DFT results

Calculations on CCHCH<sub>2</sub>CCCHCHC* → CCH<sub>2</sub>CHC* + CCHCHC* on Rh(211) precovered with 5.6 O atoms/nm² (1.07 nm² cell) with rev-vdW-DF2 (remark: the barrier may be too high, as the path starts above the reactants' lowest state; the saddle has no imaginary mode on a rigid slab; the surface itself rearranges; the layer rearranges into a higher form than its reference, and a lower one may exist; the search may have missed a lower arrangement of the layer) yield a C–C distance at the transition state (breaking bond) of 1.87 Å, a net charge on the adsorbate at the saddle point (Bader partitioning) of -0.89 e and a ZPE correction to E<sub>a</sub>,fwd of -0.03 eV.
Calculations on the conversion of adsorbed Ru(acac)2(CO)<sub>2</sub> into adsorbed Ru(CH<sub>3</sub>C(O)CHC(CH<sub>2</sub>)O)(acac)(CO)<sub>2</sub> plus adsorbed H on Ru(0001) covered beforehand with 13.2 Al per nm² (1.59 nm² cell, acac: acetylacetonate) with harmonic transition-state theory on r2SCAN+rVV10//rev-vdW-DF2 (remark: the same calculation in rev-vdW-DF2 missed its lab check on clean surfaces' barriers; the surface itself rearranges; the search may have missed a lower arrangement of the layer; may be too fast, as any rise to the separated fragments isn't counted) yield a 200 °C forward rate constant, log10(k/s⁻¹) of -2.0, a 300 °C forward rate constant, log10(k/s⁻¹) of 0.8, a 400 °C forward rate constant, log10(k/s⁻¹) of 2.7 and a log10 of the probability of reaction per surface impingement from the gas at 300 °C of 0.0.
With r2SCAN on HSE06 geometries, we obtain for an O–Ge defect pair (O<sub>N</sub>–Ge<sub>Al</sub>) in AlN (charge +1, spin 1/2, about Cs symmetry, nucleus: N with 1 Ge at 1.90 Å and 3 Al at 1.90 to 1.93 Å, 1.9 Å from the atom with the most spin) (remark: this charge is never the stable one) a ¹⁴N quadrupole coupling constant e²qQ/h of 1.79 MHz and a Voronoi spin population of the atom of 0.110 electrons.
Calculations on an N atom (bonded to 2 C and Ta, and to Ir of the surface; one of 2 alike) of intact adsorbed Ta(NtBu)(NEt2)3 on bare Ir(111) (coverage 0.63 per nm²) with r2SCAN on r2SCAN+rVV10 geometries yield a Bader charge on N in the ground state of -1.11 e, a Q<sub>Bader</sub> of N (final state, incl. core-hole charge) of -1.14 e and a Bader electrons gained by the adsorbate upon core-hole creation (overestimates the charge transfer) of 0.71.
With r2SCAN with HSE06 band edges + a polaron self-interaction correction, we obtain for a Ba dopant on a Zr site in HfZrO<sub>4</sub> in P-1 (an ordered alloy) (remark: a charge may not be stable; the host's gap may be too narrow; the carriers probably lie mostly on the host's atoms) a double acceptor level (-/2-) above E<sub>v</sub> of 1.74 eV and a double acceptor level (-/2-) below E<sub>c</sub> of 3.64 eV.
With r2SCAN+rVV10, we obtain for a C atom (in C6H16HfN2O; bonded to 2 H, N and C; one of 2 alike) of the adsorbed product of the step O-Hf(NEtMe)3* + O → O-HfO(NEtMe)2* + NEtMe (earlier: Hf(NEtMe)4 binds at O-H and loses NEtMe as HNEtMe) on hydroxylated α-cristobalite SiO<sub>2</sub>(101) (single silanols, 4.9 OH/nm²) (coverage 0.61 per nm²) (remark: the product may have lower forms) a C-H bond length (min) of 1.09 Å, a d<sub>max</sub>(C–H) of 1.10 Å, a r(C-N) of 1.45 Å, a r(C-C) of 1.53 Å and a perpendicular height above the outermost heavy atom of the adsorbate-free substrate of 3.9 Å.
Calculations on Ge–O rupture in Ge(GeH<sub>3</sub>)(OH)<sub>2</sub>–OGeH<sub>3</sub> by H<sub>3</sub>PO<sub>4</sub> in aqueous medium (cluster model, native GeOx) (3 further explicit waters, etchant at 1 mol/L, associative path) with ωB97M-V/SMD//B3LYP-D4 (remark: this method missed its lab check) yield a ΔG‡ at 25 °C (maximum rise in G from the reactants or any prior minimum) of 47.7 kJ/mol, a base-10 logarithm of the per-bond Eyring rate in s⁻¹ at 25 °C and an etchant concentration of 1 mol L⁻¹ of 4.4 and a common logarithm of the per-bond second-order rate constant k<sub>2</sub> in L mol⁻¹ s⁻¹ (Eyring theory, 25 °C, infinite dilution) of 4.4.
Calculations on a Ta–In defect pair (Ta<sub>Hf</sub>–In<sub>Hf</sub>) in monoclinic HfO<sub>2</sub> (in its lowest form at each charge) with HSE06 (remark: the supercell may bias an open shell's anisotropy; not checked against measurements) yield a gradient of formation energy against tensile biaxial strain, (001) plane, charge +1, p-type limit (E<sub>F</sub> at VBM) of 44 meV/% and a linear coefficient of E<sub>f</sub>(ε) for uniaxial stress in the [100] direction, ε > 0 in tension, charge state +1, ε<sub>F</sub> at the VBM of 18 meV/%.
With ωB97X-D3(BJ), we obtain for the reactant complex of the gas-phase abstraction Rh(Me-amd)(CO)2 + Br → Rh(CH3NC(CH3)NCH2)(CO)2 + HBr (doublet; Me-amd: N,N'-dimethylacetamidinate) a d(C–H) for the bond broken by the reaction of 1.10 Å, a Mayer bond order (MBO) of the C–H bond cleaved during the reaction of 0.95, a r(Br–H) for the bond made in the reaction of 3.19 Å and a Mayer bond index of the Br-H bond that the reaction creates of 0.00.
Calculations on a Tc dopant on a Ge site in rutile GeO<sub>2</sub> (charge +1, spin 1, about C2h symmetry, nucleus: Ge with 6 O at 1.87 to 1.95 Å, 3.48 Å from the atom with the most spin, mean of 2 alike) with HSE06 (remark: the ground state is unsure; the isotropic part lacks core polarization) yield a germanium-73 hyperfine tensor eigenvalue closest to zero of -2.23 MHz, an intermediate-magnitude principal value of the ⁷³Ge hyperfine tensor of -2.26 MHz and a ⁷³Ge principal hyperfine coupling constant (largest in magnitude) of -2.85 MHz.
Calculations on N on Si's site with added H near the interface of nitrided SiO2 on Si(001) (7.6 Å into the Si from interface 1) with HSE06 (remark: one site in one model) yield a net spin moment, q = +1 of 1 μ_B and a peak single-atom spin from Hirshfeld population analysis, on Si, in the +1 charge state of 0.42 μ_B.
Calculations on a vacancy–Mo defect pair (V<sub>S</sub>–Mo<sub>W</sub>) in tungstenite (WS<sub>2</sub>) in P6<sub>3</sub>/mmc (2H polytype, at the measured lattice, charge 0) with r2SCAN yield a W Bader charge averaged over 2 atoms located 2.5 Å from the center of the defect of 1.16 e, a S Bader charge averaged over 2 atoms located 2.5 Å from the center of the defect of -0.68 e, a Bader charge of one S atom 2.6 Å from the defect center of -0.67 e, a S Bader charge averaged over 2 atoms located 3.3 Å from the center of the defect of -0.70 e, a W Bader charge averaged over 2 atoms located 3.4 Å from the center of the defect of 1.35 e and a S Bader charge averaged over 2 atoms located 3.4 Å from the center of the defect of -0.64 e.